Calculated properties

monoclinic K2Cs2RbF5 (#12) by r²SCAN0 -> mixing enthalpy with respect to C2/m RbK4F5 and C2/m RbCs4F5 17.48 meV per atom